gas-phase reaction Zn(NH2)(NMe2) → Zn(NH2) + NMe2
functional: a collision-limit estimate on PBE0-D3(BJ)
remark: not checked against measurements
log10(k∞,max/s⁻¹) at 200 °C: -11.4
log10(k∞,max/s⁻¹) at 300 °C: -6.2
log10(k∞,max/s⁻¹) at 400 °C: -2.5

vacancy-compensated Eu-doped HfO2 (monoclinic, P21/c) with 12.5% Eu on cation sites and 3.12% vacancies on O sites, fully relaxed Hf28Eu4O62 supercell, one special quasi-random structure
functional: LDA
remark: not checked against measurements
mean high-frequency relative permittivity: 4.88

freestanding (112)-oriented tetragonal Hf0.5Zr0.5O2 (P42/nmc) thin film with a thickness of 8 cation layers, Miller indices referred to a 3.6 × 3.6 × 5.2 Å cell, alternating Hf and Zr planes, under +3% biaxial strain, clean surfaces
functional: LDA on r²SCAN+rVV10 geometries
remark: not checked against measurements
E_bulk(parent crystal, same strain) − E_bulk(monoclinic P21/c, unstrained): 160.0 meV per cation

tetragonal (P42/nmc) HfO2 with Y on 3.12% of the cation sites, Sc on 3.12% of the cation sites and compensating vacancies on 1.56% of the O sites, stress-free, one quasi-random Hf30YScO63 cell
functional: r²SCAN+rVV10
remark: not checked against measurements; the tetragonal cell is distorted, and is tetragonal only on average
bulk modulus (Voigt–Reuss–Hill average): 178 GPa
GH: 64 GPa

the reaction RhH(CO)4(g) + 2 H2O2(g) → Rh(s) + 4 CO2(g) + 5/2 H2(g)
functional: CCSD(T) with measured sublimation enthalpies
enthalpy of reaction at 298 K: -7.69 eV

O3 adsorbed on bare θ-TaN(0001), ending in Ta, coverage 1.12 per nm², reacted: split into 3 × O (on Ta), 2 O-O bonds opened
functional: rev-vdW-DF2
remark: the surface is metastable, as it has a lower form
d_min(O_ads-Ta_surf): 2.01 Å

Si(100)-(2×1) slab fully H-capped at the dimers, one H per dimer atom, etch step (*Ge)2(*GeH)SiH + H(g) → (*Ge)2SiH2 + *GeH• (H• breaking the Si-Ge dimer bond, from the Si side; Ge in place of three of the site's Si neighbours), 1.18 nm² supercell
functional: HSE06-D3(BJ)//r²SCAN+rVV10 with a CCSD(T) cluster correction
remark: not checked against measurements
energy of the product relative to the separated reactants: -1.41 eV

zircon-type HfSiO4, Vac_Si center, charge 0, spin 1, about C1 symmetry, nucleus: O with 1 Si at 1.64 Å and 2 Hf at 2.14 to 2.24 Å, 2.67 Å from the atom with the most spin
functional: r²SCAN on HSE06 geometries
remark: a lower, rearranged state exists; the state is in doubt
¹⁷O quadrupolar coupling constant CQ: -2.25 MHz
spin density integrated over the atom's Voronoi cell: 0.021 electrons

amorphous In-Ga-Zn oxide (In:Ga:Zn = 2:1:2), In atom (bonded to 5 O; to 6 O without the defect; 2.66 Å from the defect) at an O vacancy (charge 0; the missing O was bonded to 1 In and 2 Ga; nearest metals Ga at 1.6 Å, Ga at 1.6 Å, In at 2.7 Å, Ga at 3.2 Å and Zn at 3.3 Å)
functional: r2SCAN
remark: such values missed their lab check, which had only other elements; a learned potential made the glass
¹¹⁵In nuclear quadrupole coupling constant (C_Q): 281 MHz
electric field gradient asymmetry parameter: 0.61

amorphous oxide with a metal composition of In:Ga:Zn = 1:3:2, Zn atom (bonded to 5 O; to 6 O without the defect; 3.64 Å from the defect) at interstitial H (charge -1; as a hydroxyl; nearest metals Zn at 2.3 Å, Ga at 2.4 Å, Ga at 2.4 Å, In at 2.8 Å and In at 3.2 Å)
functional: HSE06 on r²SCAN geometries
remark: such values missed their lab check; a learned potential made the glass; metals trap two of the electrons, and in HSE06 such forms are almost never as stable as charge +1; includes a lasting rearrangement of the glass
⁶⁷Zn NQCC (C_Q): 21.6 MHz

wurtzite Al0.75Sc0.25N with P on 8.33% of the anion sites, stress-free, one quasi-random Al36Sc12P4N44 cell
functional: r²SCAN+rVV10
mean net Bader charge of Al: 2.48 e
mean net Bader charge of Sc: 1.88 e
mean net Bader charge of N: -2.35 e
mean net Bader charge of P: -2.14 e

isolated system of one neutral manganese atom and one neutral yttrium atom, lowest-energy state found, with respect to the isolated atoms
functional: scalar-relativistic MP2
remark: not checked against measurements; far from CCSD(T), as second order isn't enough
E_int at R = 1.2 Å: 32.48 eV
E_int at R = 1.3 Å: 16.27 eV
E_int at R = 1.4 Å: 6.097 eV
E_int at R = 1.5 Å: 0.672 eV

gaseous NO3, name: the neutral radical of the nitrato ligand
functional: ωB97M-V without VV10//ωB97X-D3(BJ)
molecular dipole moment: 0.12 D

gaseous SiH(CH3)3, 10 Pa in a N2 background of 100 Pa
functional: unimolecular rate theory on r²SCAN-D4//PBE0-D3(BJ)
remark: the same calculation in ωB97M-V missed its lab check on main-group rates
log10(k_tot/s⁻¹) for one-step unimolecular decomposition at 100 °C: -28.3
log10(k_tot/s⁻¹) for one-step unimolecular decomposition at 200 °C: -19.3
log10(k_tot/s⁻¹) for one-step unimolecular decomposition at 300 °C: -13.0
log10(k_tot/s⁻¹) for one-step unimolecular decomposition at 400 °C: -8.4
T_dec (total one-step unimolecular decomposition rate = 0.01 s⁻¹): 610 °C

SiO2(101) (α-cristobalite) with a surface hydroxyl density of 4.9 nm⁻² in the form of single silanols, etch step (*O)2SiF2 + H2O(g) → (*O)SiF2(OH) + *OH (H2O breaking the Si-O back bond; once the site has reacted with 1 HF), 1.63 nm² supercell
functional: transition-state theory on ωB97M-V//r²SCAN+rVV10
remark: r2SCAN+rVV10 missed its lab check on barriers; a higher saddle may lie on the way
log10 of the rate per vacant site in s⁻¹ for barrier crossing from the gas phase, 1 Torr and 25 °C: -10.9
log10 of the rate per vacant site in s⁻¹ for barrier crossing from the gas phase, 1 Torr and 250 °C: -5.6
log10 of the rate per vacant site in s⁻¹ for barrier crossing from the gas phase, 1 Torr and 600 °C: -2.6
log10 of the rate constant (s⁻¹) from the adsorbed state at 25 °C: -10.2
log10 of the rate constant (s⁻¹) from the adsorbed state at 250 °C: -0.6
log10 of the rate constant (s⁻¹) from the adsorbed state at 600 °C: 4.5

reduced-density amorphous InGaZnO4 (ρ = 5.24 g cm⁻³), In atom (neighbours O at 2.03, 2.14 and 2.27 Å; H at 1.94 Å; nearest metal In at 2.99 Å; 1.79 Å from the defect) at an O vacancy holding one H (charge 0; as H on metal; the missing O was bonded to 2 In and 2 Zn; nearest metals In at 1.8 Å, In at 2.2 Å, Zn at 2.3 Å, Zn at 2.5 Å and Ga at 4.0 Å)
functional: HSE06 on r²SCAN geometries
remark: not checked against measurements; a learned potential made the glass; this method's Ga and In couplings were 30 to 70% too small in two measured radicals; the isotropic part lacks core polarization; this form is never the stable one in HSE06
Fermi contact term for ¹¹⁵In: 983 MHz
weakest principal hyperfine coupling to the indium-115 nucleus: 950 MHz
intermediate-magnitude principal value of the ¹¹⁵In hyperfine tensor: 960 MHz
principal value of A(¹¹⁵In) with the largest magnitude: 1039 MHz

B4 ZnO, Vac_O-Vac_O pair, net magnetization 1 μB (q = +3), 0 μB (q = +2)
functional: r2SCAN
remark: one charge is never the lowest (negative U); the pair isn't bound at some charges; one charge would lose its carrier to a band; such values missed their lab check
ħΩ (charge +3, +3/+2 configuration coordinate): 11 meV
lattice relaxation energy in charge state +2, starting from the relaxed structure of charge state +3: 0.95 eV
Huang-Rhys parameter for charge state +2, from the relaxed geometry of charge state +3: 44
ħΩ (charge +2, +3/+2 configuration coordinate): 18 meV
emission FWHM at 0 K for electron capture in charge state +3: 0.35 eV

a-In-Zn-O (cation ratio In:Zn = 2:1), Zn atom (bonded to 4 O; 3.55 Å from the defect) at interstitial H (charge +1; as a hydroxyl; nearest metals In at 2.6 Å, In at 2.6 Å, Zn at 2.7 Å, Zn at 2.8 Å and Zn at 3.0 Å)
functional: r2SCAN
remark: not checked against measurements; a learned potential made the glass; includes a lasting rearrangement of the glass; without the cell's charged background, about 0.2 eV higher per unit of positive charge; with the core hole its sign may differ
initial-state Zn 1s core-level shift (CLS) from the mean Zn binding energy in the defect-free film: 0.18 eV
Zn 1s binding energy shift in the initial-state approximation, relative to the same atom without the defect: -0.16 eV

clean (0001) facet of Ru, reaction Ru(tmm)(CO)3 → C7H5O3Ru* + H* (by C-H scission; Ru(tmm)(CO)3 = tricarbonyl(trimethylenemethane)ruthenium) at a full inhibitor layer of iodoethane (bound by EtI → C2H4* + I* + ½ H2; 2.5 per nm²), lateral cell area 1.57 nm², under 10 Pa of gas
functional: transition-state theory on r²SCAN+rVV10
remark: not checked against measurements; an unconfirmed saddle; with estimated vibrations
log10 of the prefactor of the reaction from the adsorbed state in s⁻¹ at 250 °C: 12.5
log10 of the first-order rate constant for reaction of the adsorbed species, in s⁻¹, at 250 °C: 1.1

Mg-substituted polar orthorhombic Hf0.5Zr0.5O2 with Mg on 3.12% of cation sites and 1.56% of the O sites vacant to compensate it, (111) film under 0% biaxial strain, one quasirandom Zr16Hf15MgO63 supercell, lowest of the unconstrained polarization-reversal paths found, 32 f.u. reversed
functional: LDA
remark: not checked against measurements; its saddle is one of uniform reversal
energy barrier for polarization reversal: 38.3 meV per formula unit

isolated system of one neutral helium atom and one neutral iodine atom, lowest-energy electronic solution found, classical scattering integral over the repulsive part of the pair potential, energy as ECM
functional: scalar-relativistic PBE0
remark: not checked against measurements
MTCS at 100 eV: 1.90 Å²
MTCS at 300 eV: 0.957 Å²
MTCS at 1000 eV: 0.378 Å²
MTCS at 3000 eV: 0.141 Å²

aqueous ligand substitution [Ga(H2O)6]³⁺ + C2H6O2 → [Ga(C2H6O2)(H2O)4]³⁺ + 2 H2O, ligand, in any protonation state: ethylene glycol
functional: ωB97M-V/SMD//B3LYP-D4 with no outer waters
remark: this method missed its lab check; the method's mean absolute error on like measurements is 8.1 log units
log K for binding at 25 °C: -0.3
ΔG°_rxn(25 °C): 1.9 kJ mol⁻¹

gas-phase reaction SiH3(NHMe) → SiH4 + HN=CH2
functional: CCSD(T)//PBE0-D3(BJ)
remark: not checked against measurements
Δ‡H at 298 K (one step): 342.0 kJ mol⁻¹

amorphous In-Ga oxide (In:Ga = 1:1), O atom (of a hydroxyl; neighbours Ga at 1.89 Å (which has 3 O), In at 2.16 Å (7 O); H at 0.980 Å; 0.98 Å from the defect) at an O vacancy holding two H (charge +2; as one H on metal and a hydroxyl; the missing O was bonded to 1 In and 2 Ga; nearest metals Ga at 1.6 Å, In at 2.1 Å, Ga at 2.7 Å, Ga at 3.0 Å and In at 3.2 Å)
functional: r2SCAN
remark: such values missed their lab check; a learned potential made the glass; the sign means little, as η is near 1
C_Q (e²qQ/h) of ¹⁷O: 5.45 MHz
electric field gradient asymmetry parameter: 0.91

fragmentation of the vapor-phase THF complex Ni(CO)2(C4H8O) on electron capture into a Ni(CO)2⁻ ion and a THF molecule, thf: tetrahydrofuran
functional: B2GP-PLYP-D3(BJ)//ωB97X-D3(BJ)
remark: not checked against measurements; the double hybrid and the other functionals disagree; spin-contaminated
thermodynamic threshold energy at 0 K: 2.42 eV

thermal ALD of IrAl on Al/Ir-terminated IrAl(110) from IrCp(CO)2, then Al(CH3)2Cl, then H2, doses: 10 Pa for 2 s then 100 Pa for 10 s then 100 Pa for 10 s, with 5 s purges
functional: a mean-field microkinetic model on r²SCAN+rVV10//rev-vdW-DF2 (worse than guessing on published processes)
remark: this model missed its lab check; the model has no sink for the precursor's carbon, so any that stays limits growth; saturation is unsure, as dense layers rebuild the surface; self-limited growth
net Al GPC at 300 °C: 2.0 atoms/nm²
net Ir GPC at 300 °C: 2.0 atoms/nm²
net Al GPC at 400 °C: 3.1 atoms/nm²
net Ir GPC at 400 °C: 3.0 atoms/nm²

CuBe (Pm-3m)
functional: r²SCAN + Boltzmann transport
remark: this method missed its lab check
electron mean free path λ at 295 K, from the ρλ product and the phonon-limited resistivity: 16.5 nm
current-weighted mean electron scattering length λ_mfp at 295 K: 17.2 nm

gaseous formic acid (HCOOH), O atom (bonded to H and C), in the isolated-molecule limit
functional: r²SCAN+rVV10
interatomic distance between bonded O and H atoms: 0.97 Å
interatomic distance between bonded O and C atoms: 1.34 Å

gas-phase dissociative electron attachment e⁻ + Hf(CH2Ph)Cl3 → HfCl3⁻ + CH2Ph
functional: B2GP-PLYP-D3(BJ)//ωB97X-D3(BJ)
remark: not checked against measurements; spin-contaminated
thermodynamic threshold energy at 0 K: 1.94 eV

β-Ga2O3 (C2/m), Pt_Ga center, octahedral Ga site, +1 charge state, free-carrier scattering neglected, defect concentration 1×10²⁰ cm⁻³, directionally averaged
functional: HSE06 (partly with r²SCAN force constants) + T-matrix and Boltzmann transport
remark: the same calculation in r2SCAN missed its lab check on dopants that give free carriers
κL (300 K, defect mass perturbation only): 13.6 W m⁻¹ K⁻¹

interstitial H near the interface of pseudomorphic Ge on Si(001), 2.7 Å into the Si from interface 1, bonded to 1 Ge + 1 Si at charge +1, bonded to 1 Si at charge -1
functional: r2SCAN
remark: one site in one model; one charge is only metastable; the same calculation in HSE06 missed its lab check
thermodynamic transition level ε(0/-1) relative to the Ge valence band maximum: -0.60 eV

Pt adatom on free-standing 1H-WSe2 monolayer with a W monovacancy
functional: HSE06+rVV10 on r²SCAN+rVV10 geometries
remark: the same calculation in r2SCAN+rVV10 missed its lab check
binding energy at the most stable site, relative to the free atom (positive = bound): 8.35 eV
transition-state energy for penetration relative to the free atom: -8.20 eV
energy change from an adatom on the pristine sheet to the most stable site: -5.77 eV
energy relative to an adatom on the pristine sheet at the transition state for passing through: -5.62 eV